First-principles data

Task: estimate the HISS result for oxygen interstitial defect in a-In-Zn-O, In/Zn = 1/1 (at a site where it rests at charge 0 as a peroxide ion, with O bonded to Zn at 2.16 Å, In at 2.18 Å, In at 2.30 Å, and O bonded to Zn at 2.16 Å, In at 2.16 Å, In at 2.39 Å) (remark: a learned potential made the glass; not checked against measurements, and a related check on crystals missed; a single hole may be bound too weakly; one site in one model; a lower form of another sort isn't counted).
Answer: effective correlation energy U -1.26 eV

Q: What does DFT-HSE06 give for interstitial O in amorphous Ga-Zn oxide (Ga:Zn = 1:2) (at a site where it rests at charge 0 as a peroxide ion, with O bonded to Zn at 1.97 Å, Ga at 2.21 Å, Zn at 2.24 Å, and O bonded to Zn at 1.93 Å, Zn at 2.00 Å) (remark: a learned potential made the glass; not checked against measurements, and a related check on crystals missed; a single hole may be bound too weakly; one site in one model; includes a lasting rearrangement of the glass)?
A: The effective correlation energy U is -0.84 eV.

Q: What does HISS give for a single N-for-O substitution in an amorphous InGaZnO4 model obtained by cooling at 270 K ps⁻¹ (on the oxygen site formerly bound to gallium at 1.83 Å, zinc at 2.02 Å and indium at 2.14 and 2.21 Å) (remark: a learned potential made the glass; not checked against measurements, and a related check on crystals missed; a single hole may be bound too weakly; one site in one model)?
A: The effective correlation energy U is 0.11 eV.

Q: What does DFT-r2SCAN give for near-interface O vacancy in SiO2/Si(110) (z = 3.5 Å into a-SiO2 (z = 0 at interface 1), bonding neighbors: 2 Si) (remark: one site in one model; not converged with the cell's size; the same calculation in HSE06 missed its lab check)?
A: The effective correlation energy U (charge +1) is -0.95 eV.

Q: What does DD-PBE0 give for a peroxo defect of charge +2 arising from hole self-trapping in noncrystalline In-Ga oxide (In:Ga molar ratio 1:5) (on atoms within a few Å of an O site at the top of the valence band, originally bonded to Ga at 1.77 Å, Ga at 1.79 Å) (remark: a learned potential made the glass; not checked against measurements, and a related check on crystals missed; a single hole may be bound too weakly; one site in one model)?
A: The effective correlation energy U is -0.14 eV.

Task: estimate the DFT-HSE06 result for missing O atom near the interface of amorphous SiO2 with amorphous InGaZnO4 (0.3 Å from interface 1 in a-SiO2, coordinated by 1 In, 1 Si and 1 Zn) (remark: one site in one model; a nearby site is lower; a lower state of another sort isn't counted; not converged with the cell's size; this method missed its lab check).
Answer: effective correlation energy U (charge +1) -0.60 eV

Q: What does HISS give for the N_O defect in a-In-Ga-O (In/Ga = 2/1) (oxygen position formerly bound to one gallium (1.90 Å) and three indium atoms (2.14, 2.20, 2.43 Å)) (remark: a learned potential made the glass; not checked against measurements, and a related check on crystals missed; a single hole may be bound too weakly; one site in one model)?
A: The effective correlation energy U is -0.01 eV.

Task: estimate the DFT-r2SCAN result for interstitial oxygen near the interface between amorphous Al2O3 and the underlying amorphous InGaZn4O7 (within amorphous InGaZn4O7 at 0.6 Å from interface 2, bonding changes from 1 In + 1 O + 1 Zn at charge 0 to 1 Al + 2 In + 1 Zn at charge -2) (remark: one site in one model; not converged with the cell's size; the same calculation in HSE06 missed its lab check).
Answer: effective correlation energy U (charge -1) -0.12 eV

Q: What does TASK give for an N vacancy near the interface of SiO2 on Si3N4 (4.6 Å into the amorphous Si3N4 from interface 1, at a site bonded to 3 Si) (remark: one site in one model; not converged with the cell's size; the same calculation in HSE06 missed its lab check)?
A: The effective correlation energy U (charge +1) is 2.29 eV, the effective correlation energy U (charge 0) is 1.08 eV and the effective correlation energy U (charge -2) is 1.05 eV.

Task: estimate the TASK result for a Si dangling bond (backed by three Si, a model of the Pb1 centre) near the interface of Si4O5N2 on Si(001) (1.1 Å into the Si from interface 2) (remark: one site in one model; the same calculation in HSE06 failed its lab check).
Answer: effective correlation energy U (charge 0) 1.16 eV

Q: What does HSE06 (relaxed in HSE06) give for interstitial O in amorphous In-Zn oxide (In:Zn = 1:2) (at a site where it rests at charge 0 as a peroxide ion, with O bonded to Zn at 1.95 Å, Zn at 2.30 Å, In at 2.31 Å, and O bonded to Zn at 1.93 Å, Zn at 2.11 Å, Zn at 2.41 Å) (remark: a learned potential made the glass; not checked against measurements, and a related check on crystals missed; one site in one model)?
A: The effective correlation energy U is -0.55 eV.

Task: estimate the HSE06 (relaxed in HSE06) result for the N_O defect in a-In-Zn-O (In/Zn = 1/3) (oxygen position formerly bound to one zinc (2.02 Å) and three indium atoms (2.11, 2.11, 2.45 Å)) (remark: a learned potential made the glass; not checked against measurements, and a related check on crystals missed; one site in one model).
Answer: effective correlation energy U 0.21 eV

Task: estimate the HSE06 (relaxed in HSE06) result for the N_O defect in a-Ga-Zn-O (Ga/Zn = 1/1) (oxygen position formerly bound to one gallium (1.91 Å) and three zinc atoms (1.98, 2.00, 2.02 Å)) (remark: a learned potential made the glass; not checked against measurements, and a related check on crystals missed; one site in one model).
Answer: effective correlation energy U -0.35 eV

Task: estimate the HISS result for a Ga vacancy near the interface of Al2O3 on GaN(0001) (GaN (000-1) N-face against Al2O3, interface 2, 1.6 Å into GaN, site bonded to 4 N) (remark: one site in one model; the defect moves or rebonds away from this site; not converged with the cell's size; the same calculation in HSE06 missed its lab check).
Answer: effective correlation energy U (charge +3) 0.45 eV

Q: What does DFT-HSE06 give for a Si dangling bond (backed by two Si and one O) near the interface of HfO2/SiO2 on Si(001) (model 2) (0.6 Å into the Si from interface 1, the upper (001) face of Si against SiO2) (remark: one site in one model; this method failed its lab check)?
A: The effective correlation energy U (charge 0) is 0.85 eV.

Task: estimate the HISS result for an N vacancy near the interface of Si3N4 on the polar faces of Al0.25Ga0.75N (1.2 Å into the amorphous Si3N4 from interface 1, the metal face, (0001), of Al0.25Ga0.75N against Si3N4, at a site bonded to 1 Ga + 2 Si) (remark: one site in one model; the same calculation in HSE06 missed its lab check).
Answer: effective correlation energy U (charge +2) -0.71 eV, effective correlation energy U (charge +1) 2.29 eV and effective correlation energy U (charge 0) 0.25 eV

Q: What does DFT-HSE06 give for O interstitial in amorphous In-Ga-Zn-O (In:Ga:Zn = 1:4:1) (at a site where it rests at charge 0 as a peroxide ion, with O bonded to Ga at 1.91 Å, Zn at 1.94 Å, and O bonded to Ga at 1.86 Å, In at 2.26 Å) (remark: a learned potential made the glass; not checked against measurements, and a related check on crystals missed; a single hole may be bound too weakly; one site in one model; includes a lasting rearrangement of the glass)?
A: The effective correlation energy U is -1.01 eV.

Q: What does DFT-r2SCAN give for an O vacancy near the (11-20)-oriented 4H-SiC/SiO2 interface (z = 2.0 Å into a-SiO2 (z = 0 at interface 1), bonding neighbors: 2 Si) (remark: one site in one model; the carrier is trapped on other atoms nearby; the same calculation in HSE06 missed its lab check)?
A: The effective correlation energy U (charge 0) is 2.88 eV.

Task: estimate the DFT-r2SCAN result for missing O atom near the interface of amorphous Al2O3 with amorphous In3GaZn2O8 (z = 5.2 Å into a-Al2O3 (z = 0 at interface 1), bonding neighbors: 4 Al) (remark: one site in one model; a nearby site is lower; a lower state of another sort isn't counted; a lower structure may be missing; the same calculation in HSE06 missed its lab check).
Answer: effective correlation energy U (charge +1) -0.58 eV

Q: What does HISS give for interstitial hydrogen near the interface between amorphous ZrO2 and the underlying amorphous SiO2 (amorphous SiO2 layer, 1.3 Å away from interface 1, bonded to 1 oxygen when the charge is +1 and to 1 silicon when it is -1) (remark: one site in one model; the H stays a proton, with its electrons on the stack's own atoms; its depth differs with its charge; the same calculation in HSE06 missed its lab check)?
A: The effective correlation energy U (charge 0) is -3.05 eV.

Task: estimate the DD-PBE0 result for one N atom replacing one O atom in amorphous In-Ga-Zn oxide (In:Ga:Zn atomic ratio 1:3:2) (site: O, original bonds: O–Ga 1.85 Å, O–Ga 1.87 Å, O–Ga 1.89 Å) (remark: a learned potential made the glass; not checked against measurements, and a related check on crystals missed; a single hole may be bound too weakly; one site in one model).
Answer: effective correlation energy U 0.00 eV

Q: What does DFT-r2SCAN give for interstitial hydrogen near the interface between amorphous Al2O3 and the underlying amorphous InGa3Zn2O8 (on the a-InGa3Zn2O8 side, 1.3 Å from interface 2, bonds: 1 O at charge +1, 1 Ga and 1 In at charge -1) (remark: one site in one model; not converged with the cell's size; its depth differs with its charge; the same calculation in HSE06 missed its lab check)?
A: The effective correlation energy U (charge 0) is -3.33 eV.

Task: estimate the HISS result for O interstitial in amorphous In-Ga-Zn-O (In:Ga:Zn = 2:3:1) (site forming a peroxide in charge state 0, one O bonded to two In (2.13 and 2.19 Å), the other to Ga (2.00 Å) and Zn (2.01 Å)) (remark: a learned potential made the glass; not checked against measurements, and a related check on crystals missed; a single hole may be bound too weakly; one site in one model).
Answer: effective correlation energy U -1.94 eV

Task: estimate the HSE06 (relaxed in HSE06) result for one N atom replacing one O atom in amorphous In-Ga-Zn oxide (In:Ga:Zn atomic ratio 1:1:4) (O site originally coordinated by Ga (1.83 Å), Zn (1.98 Å) and In (2.05 Å)) (remark: a learned potential made the glass; not checked against measurements, and a related check on crystals missed; one site in one model).
Answer: effective correlation energy U 0.13 eV